| crystal | symmetry | case | theory | mean nearest-neighbour (NN) spacing [Å] | d$_{avg}$ (Si site to first-shell neighbours) [Å] |
|---|---|---|---|---|---|
| SrRhSi$_6$ | P4/mmm | in the SrRhAl$_6$ lattice | DFT (r2SCAN) | 2.611 | 2.728 |